Computed values

P312 SrGeTeO6 (11-20) on P4_2/mnm titanium dioxide (101) by r2SCAN+rVV10 with HSE06 band edges → valence offset (film less substrate) -1.68 eV, conduction offset (film less substrate) 0.194 eV
I4/mmm Sr2TiO4(001) on F-43m GaAs(110) by r2SCAN+rVV10 with HSE06 band edges → valence offset (film less substrate) -2.64 eV, conduction offset (film less substrate) -0.409 eV